First-principles data

crystal; space group; system; functional; ¹³C hyperfine tensor eigenvalue with the smallest absolute value [MHz]; A(¹³C) principal value (second largest in magnitude) [MHz]; largest-magnitude principal value of the ¹³C hyperfine tensor [MHz]; core polarisation term of the ¹³C isotropic HFCC [MHz]
C; Fd-3m; Cd on C's site, charge 0, spin 1, about C3v symmetry, nucleus: C with 4 C at 1.50 to 1.57 Å, 1.5 Å from the atom with the most spin, mean of 6 alike; hybrid DFT (HSE06); -5.83; -7.98; -9.18; 0.17
4H-SiC; P63mc; Pt on Si's site, 4H polytype, charge -1, spin 3/2, on the hexagonal site of Si, about C3v symmetry, nucleus: C with 3 Si at 1.84 Å and 1 Pt at 2.07 Å, 2.07 Å from the atom with the most spin, mean of 3 alike; hybrid DFT (HSE06); 2.36; 2.60; 21.9; -9.62
corundum (aluminum oxide); -; gallium on the aluminum site next to carbon on the oxygen site (Ga(Al)–C(O)), charge -1, spin 1/2, about C1 symmetry, nucleus: C with 1 Ga at 1.86 Å and 3 Al at 1.89 to 1.98 Å, part of the defect and with the most spin; hybrid DFT (HSE06); -26.9; -27.3; 170; -73.2